Simulation summary

Compound	Symmetry	Case	Method	Remark	Surface energy [J/m²]
FeNi2	Cmcm	(010) surface	DFT (r2SCAN)	-	2.2
Y2Mn3Al	R-3m, no. 166	(02-21)-oriented surface	DFT (r2SCAN)	-	1.4
Ca5Al6O14 (C5A3)	Cmc2_1, no. 36	(001)-oriented surface	DFT (r2SCAN)	may be polar	1.5
TiSe2S	P2_1/m, no. 11	(201)-oriented surface	r2SCAN+rVV10	-	0.3
BiO2 (dibismuth tetroxide)	C2/c, no. 15	(111)-oriented surface	DFT (r2SCAN)	-	0.9
Hf2V2C3	C2/m, no. 12	(001)-oriented surface	DFT (r2SCAN)	-	2.5
marcasite iron ditelluride	-	(101)-oriented surface, no spin	DFT (r2SCAN)	-	0.7
Th2Fe9Si	P3m1	(10-12) surface	DFT (r2SCAN)	-	2.0